Computed values

DFT-r2SCAN predicts that a Zn atom (bonded to 4 O at 1.87 to 2.09 Å) in amorphous InGaZnO4 (cooled at 270 K/ps) (defect-free, quenched sample 4) (remark: such values missed their lab check; a learned potential made the glass) has a nuclear quadrupole coupling constant C_Q of ⁶⁷Zn of 34.5 MHz and a quadrupolar asymmetry of 0.79.
DFT-r2SCAN predicts that a Zn atom (neighbours O at 1.92, 1.99 and 2.02 Å; H at 1.64 Å; nearest metal Zn at 2.90 Å; 1.64 Å from the defect) at interstitial H (charge -1; as H on metal; nearest metals Zn at 1.6 Å, Zn at 1.7 Å, Zn at 2.9 Å, Ga at 3.0 Å and Zn at 3.2 Å) in gallium zinc oxide (amorphous, 1 Ga per 2 Zn) (remark: such values missed their lab check; a learned potential made the glass; usually not the lowest form at this charge) has a nuclear quadrupole coupling constant C_Q of ⁶⁷Zn of -17.1 MHz and a quadrupolar asymmetry of 0.84.
LAK on r2SCAN geometries predicts that a Zn atom (bonded to 5 O; to 4 O without the defect; 2.74 Å from the defect) at interstitial H (charge +1; as a hydroxyl; nearest metals Zn at 2.3 Å, Zn at 2.4 Å, Zn at 2.4 Å, Zn at 2.6 Å and Zn at 2.7 Å) in amorphous In-Ga-Zn-O (In:Ga:Zn = 1:1:4) (remark: such values missed their lab check; a learned potential made the glass; includes a lasting rearrangement of the glass) has a nuclear quadrupole coupling constant C_Q of ⁶⁷Zn of 23.2 MHz.
HSE06 on r2SCAN geometries predicts that a Zn atom (bonded to 4 O at 1.95 to 2.09 Å) in indium zinc oxide (amorphous, 1 In per 2 Zn) (sample 1, generated by quenching, no defect introduced) (remark: such values missed their lab check; a learned potential made the glass) has a nuclear quadrupole coupling constant C_Q of ⁶⁷Zn of 12.0 MHz.
LAK on r2SCAN geometries gives a Zn atom (bonded to 4 O; 3.18 Å from the defect) at interstitial H (charge -1; as H on metal; nearest metals Ga at 1.6 Å, In at 2.2 Å, Zn at 3.2 Å, Zn at 3.3 Å and Zn at 3.3 Å) in amorphous In-Ga-Zn oxide (In:Ga:Zn = 3:1:2) (remark: such values missed their lab check; a learned potential made the glass; usually not the lowest form at this charge) a nuclear quadrupole coupling constant C_Q of ⁶⁷Zn of -7.4 MHz.
LAK on r2SCAN geometries predicts that a Zn atom (bonded to 5 O; 3.96 Å from the defect) at interstitial H (charge +1; as a hydroxyl; nearest metals Zn at 2.5 Å, Zn at 2.5 Å, Zn at 2.5 Å, Zn at 2.6 Å and Zn at 2.7 Å) in indium zinc oxide (amorphous, 1 In per 5 Zn) (remark: such values missed their lab check; a learned potential made the glass) has a nuclear quadrupole coupling constant C_Q of ⁶⁷Zn of 17.7 MHz.
HSE06 on r2SCAN geometries gives a Zn atom (bonded to 5 O; 3.33 Å from the defect) at an O vacancy holding one H (charge -1; as H on metal; the missing O was bonded to 2 In and 1 Zn; nearest metals In at 1.7 Å, In at 2.1 Å, Zn at 2.1 Å, In at 3.4 Å and In at 3.5 Å) in amorphous In-Ga-Zn-O (In:Ga:Zn = 4:2:3) (remark: such values missed their lab check; a learned potential made the glass; metals trap two of the electrons, and in HSE06 such forms are almost never as stable as charge +1) a nuclear quadrupole coupling constant C_Q of ⁶⁷Zn of 20.4 MHz.
LAK on r2SCAN geometries gives a Zn atom (bonded to 4 O at 1.92 to 2.15 Å) in amorphous In-Ga-Zn-O (In:Ga:Zn = 1:1:2) (sample 5, generated by quenching, no defect introduced) (remark: such values missed their lab check; a learned potential made the glass) a nuclear quadrupole coupling constant C_Q of ⁶⁷Zn of -23.2 MHz.
LAK on r2SCAN geometries predicts that a Zn atom (bonded to 4 O; 3.52 Å from the defect) at an O vacancy (charge 0; the missing O was bonded to 2 Ga and 2 Zn; nearest metals Ga at 1.4 Å, Ga at 1.6 Å, Zn at 2.1 Å, Zn at 2.5 Å and Zn at 3.3 Å) in amorphous In-Ga-Zn-O (In:Ga:Zn = 1:3:6) (remark: such values missed their lab check; a learned potential made the glass) has a nuclear quadrupole coupling constant C_Q of ⁶⁷Zn of 21.9 MHz.
DFT-r2SCAN predicts that a Zn atom (neighbours O at 1.97, 1.98 and 1.98 Å; H at 1.59 Å; nearest metal Zn at 2.84 Å; 1.59 Å from the defect) at an O vacancy holding one H (charge -1; as H on metal; the missing O was bonded to 2 In and 2 Zn; nearest metals In at 1.6 Å, In at 1.9 Å, In at 2.5 Å, Zn at 2.5 Å and Zn at 2.8 Å) in amorphous In-Ga-Zn-O (In:Ga:Zn = 5:1:6) (remark: such values missed their lab check; a learned potential made the glass; it may ionize in a larger cell; metals trap two of the electrons, and in HSE06 such forms are almost never as stable as charge +1; includes a lasting rearrangement of the glass) has a nuclear quadrupole coupling constant C_Q of ⁶⁷Zn of 12.0 MHz and a quadrupolar asymmetry of 0.09.
DFT-r2SCAN gives a Zn atom (bonded to 4 O; 3.90 Å from the defect) at interstitial H (charge -1; as H on metal; nearest metals Zn at 1.7 Å, Ga at 1.7 Å, Ga at 3.1 Å, Ga at 3.4 Å and Zn at 3.5 Å) in amorphous In-Ga-Zn-O (In:Ga:Zn = 2:2:1) (remark: such values missed their lab check; a learned potential made the glass; usually not the lowest form at this charge) a nuclear quadrupole coupling constant C_Q of ⁶⁷Zn of -40.6 MHz and a quadrupolar asymmetry of 0.59.
LAK on r2SCAN geometries predicts that a Zn atom (bonded to 4 O at 1.90 to 2.04 Å) (the higher in coupling of 2 such) in indium zinc oxide (amorphous, 1 In per 3 Zn) (sample 2, generated by quenching, no defect introduced) (remark: such values missed their lab check; a learned potential made the glass) has a nuclear quadrupole coupling constant C_Q of ⁶⁷Zn of 18.7 MHz.
HSE06 on r2SCAN geometries predicts that a Zn atom (neighbours O at 1.90, 1.92 and 1.94 Å; nearest metal Zn at 2.91 Å; 2.26 Å from the defect) at an O vacancy (charge +2; the missing O was bonded to 1 Ga and 3 Zn; nearest metals Zn at 2.3 Å, Zn at 2.4 Å, Ga at 2.7 Å, Zn at 2.7 Å and Zn at 3.2 Å) in amorphous Ga-Zn oxide (Ga:Zn = 1:5) (remark: such values missed their lab check; a learned potential made the glass) has a nuclear quadrupole coupling constant C_Q of ⁶⁷Zn of 51.4 MHz and a quadrupolar asymmetry of 0.39.
LAK on r2SCAN geometries predicts that a Zn atom (neighbours O at 1.93, 2.09 and 2.12 Å; H at 1.62 Å; nearest metal Zn at 2.94 Å; 1.62 Å from the defect) at an O vacancy holding two H (charge 0; as two H on metals; the missing O was bonded to 1 In, 1 Ga and 2 Zn; nearest metals Ga at 1.9 Å, Zn at 2.1 Å, Zn at 2.1 Å, In at 2.4 Å and Zn at 3.3 Å) in amorphous In-Ga-Zn-O (In:Ga:Zn = 2:1:3) (remark: such values missed their lab check; a learned potential made the glass) has a nuclear quadrupole coupling constant C_Q of ⁶⁷Zn of -27.6 MHz and a quadrupolar asymmetry of 0.26.
LAK on r2SCAN geometries predicts that a Zn atom (bonded to 4 O; 3.74 Å from the defect) at an O vacancy holding two H (charge +2; as one H on metal and a hydroxyl; the missing O was bonded to 1 In, 1 Ga and 1 Zn; nearest metals Ga at 1.8 Å, Zn at 2.1 Å, In at 2.1 Å, Ga at 3.0 Å and Zn at 3.6 Å) in amorphous In-Ga-Zn-O (In:Ga:Zn = 2:1:1) (remark: such values missed their lab check; a learned potential made the glass; includes a lasting rearrangement of the glass) has a nuclear quadrupole coupling constant C_Q of ⁶⁷Zn of 26.5 MHz.
LAK on r2SCAN geometries gives a Zn atom (bonded to 4 O; 3.59 Å from the defect) at an O vacancy holding one H (charge -1; as H on metal; the missing O was bonded to 3 Ga; nearest metals Ga at 1.6 Å, Ga at 1.8 Å, Ga at 2.1 Å, Ga at 3.4 Å and Ga at 3.6 Å) in amorphous In-Ga-Zn-O (In:Ga:Zn = 1:3:2) (remark: such values missed their lab check; a learned potential made the glass; metals trap two of the electrons, and in HSE06 such forms are almost never as stable as charge +1; the sign means little, as η is near 1) a nuclear quadrupole coupling constant C_Q of ⁶⁷Zn of -26.7 MHz.
HSE06 on r2SCAN geometries gives a Zn atom (bonded to 4 O at 1.90 to 2.18 Å) in amorphous In-Ga-Zn-O (In:Ga:Zn = 1:2:1) (sample 1, generated by quenching, no defect introduced) (remark: such values missed their lab check; a learned potential made the glass; the sign means little, as η is near 1) a nuclear quadrupole coupling constant C_Q of ⁶⁷Zn of -29.5 MHz.